Calculations on interstitial Mo in BN [F-43m] with HSE06 (remark: a lower state may be missing; not converged with the cell's size; less sure for a partly filled d or f shell; the host's gap may be too narrow; this method missed its lab check) yield a (+/0) charge transition level above the VBM of 2.24 eV, a (+/0) charge transition level below the CBM of 3.55 eV, a (0/2-) charge transition level above the VBM of 5.48 eV and a (0/2-) charge transition level below the CBM of 0.31 eV. With r²SCAN, we obtain for the oxygen self-interstitial (O_i) in monoclinic HfO2 [P21/c, #14] (global-minimum configuration found for each charge state) (remark: not checked against measurements) a (0/2-) charge transition level above the VBM of 1.66 eV, a dε(0/-2)/dP, referenced to the VBM of 3 meV/GPa and a d(EC − ET)/dp, 0/-2 level of 2 meV/GPa. Calculations on titanium incorporated on the cadmium sublattice (Ti_Cd) in zinc-blende CdS [F-43m, #216] with HSE06 (remark: less sure for a partly filled d or f shell; this method missed its lab check) yield a (2+/+) charge transition level above the VBM of 0.84 eV, a (2+/+) charge transition level below the CBM of 1.27 eV, a (+/0) charge transition level above the VBM of 1.90 eV and a (+/0) charge transition level below the CBM of 0.21 eV. Calculations on manganese in an interstitial position (Mn_i) in α-GaN with HSE06 (remark: a lower state may be missing; less sure for a partly filled d or f shell; the host's gap may be too narrow; this method missed its lab check) yield a (2+/+) charge transition level above the VBM of 2.61 eV and a (2+/+) charge transition level below the CBM of 0.61 eV. With HSE06, we obtain for titanium incorporated on the tungsten sublattice (Ti_W) in 2H-WSe2 (remark: less sure for a partly filled d or f shell; this method missed its lab check) a (-/2-) charge transition level above the VBM of 0.81 eV and a (-/2-) charge transition level below the CBM of 0.70 eV. With HSE06, we obtain for a single N-for-O substitution in an amorphous oxide with cation composition In:Ga:Zn = 1:3:2 (first shell of the O site before the defect is introduced: Ga at 1.82 Å, Zn at 1.99, 2.00 and 2.02 Å) (remark: a learned potential made the glass; not checked against measurements, and a related check on crystals missed; one site in one model) a (+/-) charge transition level above the VBM of 1.54 eV. With DD-RSH-CAM, we obtain for interstitial Cr in zinc-blende GaP [F-43m] (remark: a lower state may be missing; a less sure level; may be too deep; less sure for a partly filled d or f shell; this method missed its lab check) a (+/0) charge transition level above the VBM of 2.26 eV and a (+/0) charge transition level below the CBM of 0.05 eV. Calculations on boron in an interstitial position (B_i) in rhombohedral MoS2 with G0W0@r2SCAN + r2SCAN+rVV10 relaxation energies (remark: a lower state may be missing; a charge may not be stable; not converged with the cell's size; not checked against measurements) yield a (2+/+) charge transition level above the VBM of -0.17 eV, a (+/0) charge transition level above the VBM of 0.61 eV and a (0/-) charge transition level above the VBM of 0.67 eV. Calculations on platinum in an interstitial position (Pt_i) in alpha-quartz SiO2 (total magnetic moment 1 μB for q = -1 and 0 μB for q = -2, metastable configuration at q = -1) with r²SCAN (remark: one charge is never the lowest (negative U); this method missed its lab check) yield a (-/2-) charge transition level above the VBM of 3.56 eV and a (-/2-) charge transition level below the CBM of 3.04 eV. Calculations on the carbon–vacancy complex (C_Si–V_Si) in zinc-blende Si0.5Ge0.5 (atomically ordered alloy, net magnetization 1 μB/cell (q = +1), 0 μB/cell (q = 0)) with HSE06 (remark: the same atoms are lower as another defect; the spin is unsure; may be a broken-symmetry spin state) yield a (+/0) charge transition level above the VBM of 0.10 eV and a (+/0) charge transition level below the CBM of 0.99 eV. Calculations on P on Te's site in 2H-MoTe2 [P63/mmc] with r2SCAN+rVV10 with HSE06 band edges (remark: this method missed its lab check) yield a (0/-) charge transition level above the VBM of 0.27 eV and a (0/-) charge transition level below the CBM of 0.92 eV. Calculations on Mg on Si's site in 4H-SiC [P63mc] (on the quasi-cubic site of Si, net spin 3 μB at charge +1 and 2 μB at charge 0) with HISS (remark: this method missed its lab check) yield a (+/0) charge transition level above the VBM of 0.52 eV and a (+/0) charge transition level below the CBM of 3.16 eV. Calculations on Sn on Se's site in free-standing monolayer 2H-MoSe2 with dielectric-dependent range-separated hybrid r2SCAN (remark: such values missed their lab check) yield a (+/0) charge transition level above the VBM of 0.46 eV, a (+/0) charge transition level below the CBM of 1.97 eV, a position of the +1/0 defect transition level relative to E_vac of -5.52 eV, a (0/-) charge transition level above the VBM of 1.57 eV, a (0/-) charge transition level below the CBM of 0.87 eV and a position of the 0/-1 defect transition level relative to E_vac of -4.42 eV. Calculations on lead incorporated on the silicon sublattice (Pb_Si) in β-Si3N4 (N↑ − N↓ equivalent to 1 μB at q = -1 and 0 μB at q = -2) with HSE06 (remark: one charge is never the lowest (negative U); it has rearranged away from the named sites) yield a (-/2-) charge transition level above the VBM of 2.43 eV and a (-/2-) charge transition level below the CBM of 3.33 eV. With HSE06, we obtain for O at an interstitial site in amorphous In-Ga-Zn oxide (In:Ga:Zn = 2:3:1 at. ratio) (site hosting a peroxide anion at net defect charge 0, cation–O distances 1.97 Å (Ga), 2.33 and 2.58 Å (both In) for one atom, 2.29 and 2.43 Å (both In) for the other) (remark: a learned potential made the glass; not checked against measurements, and a related check on crystals missed; one site in one model) a (0/2-) charge transition level above the VBM of 1.57 eV. With r2SCAN with HSE06 band edges + a polaron self-interaction correction, we obtain for Ba on Sc's site in ScAl7N8 [Cm] (an ordered alloy) (remark: the host's gap may be too narrow; this method missed its lab check) a (0/-) charge transition level above the VBM of 2.16 eV and a (0/-) charge transition level below the CBM of 3.19 eV. Calculations on Br_S in free-standing monolayer 1T-PtS2 with r2SCAN+rVV10 + spin-orbit coupling (remark: such values missed their lab check) yield a (+/0) charge transition level above the VBM of 0.97 eV, a (+/0) charge transition level below the CBM of 1.05 eV, a position of the +1/0 defect transition level relative to E_vac of -5.63 eV, a (0/-) charge transition level above the VBM of 1.99 eV, a (0/-) charge transition level below the CBM of 0.03 eV and a position of the 0/-1 defect transition level relative to E_vac of -4.61 eV. With HSE06, we obtain for molybdenum incorporated on the copper sublattice (Mo_Cu) in cuprite Cu2O (remark: spin-orbit coupling matters here, and is left out; less sure for a partly filled d or f shell) a (2+/+) charge transition level above the VBM of 0.55 eV, a (2+/+) charge transition level below the CBM of 1.48 eV, a (+/0) charge transition level above the VBM of 0.89 eV, a (+/0) charge transition level below the CBM of 1.15 eV, a (0/-) charge transition level above the VBM of 1.69 eV and a (0/-) charge transition level below the CBM of 0.35 eV. Calculations on Sn on Ti's site in Pb2ZrTiO6 [R3m] with DD-RSH-CAM yield a (+/0) charge transition level above the VBM of 0.15 eV and a (+/0) charge transition level below the CBM of 4.24 eV. Calculations on Au on W's site in free-standing monolayer 2H-WS2 with dielectric-dependent range-separated hybrid r2SCAN (remark: such values missed their lab check) yield a (+/0) charge transition level above the VBM of 0.86 eV, a (+/0) charge transition level below the CBM of 2.07 eV, a position of the +1/0 defect transition level relative to E_vac of -5.57 eV, a (0/-) charge transition level above the VBM of 1.87 eV, a (0/-) charge transition level below the CBM of 1.06 eV and a position of the 0/-1 defect transition level relative to E_vac of -4.56 eV. Calculations on an extra Al atom in fluorosilicate glass (SiOF) with 7% F (mean over cells' lowest sites) with DD-PBE0 on r2SCAN geometries (remark: not checked against measurements; the glass is a bond-switching model) yield a (3+/+) charge transition level above the VBM of 4.56 eV and a (+/0) charge transition level above the VBM of 6.96 eV. Calculations on the oxygen self-interstitial (O_i) in bixbyite In2O3 [Ia-3, #206] (N↑ − N↓ equivalent to 1 μB at q = +1 and 0 μB at q = 0) with DD-r2SCAN yield a (+/0) charge transition level above the VBM of 1.46 eV and a (+/0) charge transition level below the CBM of 2.06 eV. Calculations on arsenic incorporated on the hafnium sublattice (As_Hf) in tetragonal HfSiO4 [I41/amd, #141] with HSE06 (remark: a charge may not be stable; the host's gap may be too narrow; this method missed its lab check) yield a (+/0) charge transition level above the VBM of 1.93 eV, a (+/0) charge transition level below the CBM of 5.28 eV, a (0/-) charge transition level above the VBM of 1.98 eV and a (0/-) charge transition level below the CBM of 5.23 eV. With DD-r2SCAN, we obtain for interstitial As in diamond cubic Si [Fd-3m] (in its lowest form at each charge) a (+/0) charge transition level above the VBM of 0.32 eV, a dε(+1/0)/dP, referenced to the VBM of -22 meV/GPa and a d(EC − ET)/dp, +1/0 level of 5 meV/GPa. Calculations on interstitial Ru in YAG (Y3Al5O12) [Ia-3d] with HSE06 (remark: a lower state may be missing; less sure for a partly filled d or f shell; the host's gap may be too narrow; this method missed its lab check) yield a (+/0) charge transition level above the VBM of 4.18 eV and a (+/0) charge transition level below the CBM of 2.12 eV. Calculations on gallium incorporated on the tantalum sublattice (Ga_Ta) in LiNbO3-type LiTaO3 with r2SCAN with HSE06 band edges (remark: the host's gap is unsure; the carriers probably lie mostly on the host's atoms) yield a (3+/2-) charge transition level above the VBM of 1.33 eV and a (3+/2-) charge transition level below the CBM of 4.11 eV. With DD-RSH-CAM, we obtain for copper in an interstitial position (Cu_i) in alpha-quartz GeO2 [P3121, #152] (remark: a lower state may be missing; less sure for a partly filled d or f shell; the carriers may be the host's own; a charge may not be stable; the host's gap may be too wide; this method missed its lab check) a (3+/2+) charge transition level above the VBM of 0.68 eV and a (3+/2+) charge transition level below the CBM of 7.99 eV. With r2SCAN with HSE06 band edges, we obtain for Sb on Zn's site in ZnInGaO4 [R3m] (remark: a charge may not be stable; the host's gap may be too narrow) a (2+/+) charge transition level above the VBM of 2.21 eV and a (2+/+) charge transition level below the CBM of 0.82 eV. Calculations on a vacancy of Zr in free-standing monolayer 1T-ZrS2 with rev-vdW-DF2 (remark: such values missed their lab check) yield a (2+/0) charge transition level above the VBM of -0.08 eV, a (2+/0) charge transition level below the CBM of 1.21 eV, a position of the +2/0 defect transition level relative to E_vac of -6.67 eV, a (0/2-) charge transition level above the VBM of 1.02 eV, a (0/2-) charge transition level below the CBM of 0.11 eV and a position of the 0/-2 defect transition level relative to E_vac of -5.57 eV. Calculations on hydrogen incorporated on the oxygen sublattice (H_O) in alpha-Ga2O3 [R-3c, #167] with DD-RSH-CAM + a hydrogenic model with r2SCAN's band mass (remark: the host's gap may be too wide; this method missed its lab check) yield a (+/0) charge transition level above the VBM of 5.89 eV and a (+/0) charge transition level below the CBM of 0.02 eV. When Ga2O3 (β, C2/m) is measured, the defect level below the conduction band is 20 meV, or 0.02 eV (for H, donor). With HSE06, we obtain for Br_Se in free-standing monolayer 1T-HfSe2 (remark: a shallow level, mostly set by the cell's size; depends on the cell's size; such values missed their lab check) a (+/0) charge transition level above the VBM of 1.13 eV, a (+/0) charge transition level below the CBM of 0.23 eV and a position of the +1/0 defect transition level relative to E_vac of -5.01 eV. With DD-r2SCAN, we obtain for the nitrogen–hydrogen complex (N_O–H_i) in B4 ZnO (global-minimum configuration found for each charge state) (remark: not checked against measurements) a (+/0) charge transition level above the VBM of 0.76 eV, a dε(+1/0)/dP, referenced to the VBM of -37 meV/GPa and a d(EC − ET)/dp, +1/0 level of 53 meV/GPa.